First-principles data

Formula, Case, Theory, Remark, log10 of the uptake selectivity for W(110) over Si₃N₄ (ratio of rates) at 250 °C, log10 of the uptake selectivity for W(110) over Si₃N₄ (ratio of rates) at 400 °C, log10 of the uptake selectivity for W(110) over Si₃N₄ (ratio of rates) at 550 °C
pristine W(110) compared with an amorphous Si₃N₄ surface carrying 4.3 NH₂ and 4.3 NH groups per nm², "initial uptake of MoOF4 after the inhibitor bis(dimethylamino)dimethylsilane (100 Pa; a full layer wherever it stays), at 10 Pa precursor", transition-state theory on optB88-vdW//r2SCAN+rVV10 (no better than guessing on published processes), "r2SCAN+rVV10 missed its lab check on sticking probabilities; first steps on ideal surfaces, not a film's selectivity; one patch of a glass that a learned potential made; the slab has a lower form; this approach missed its lab check on selectivity; uptake on W(110) is rough", 0.0, 0.0, 0.0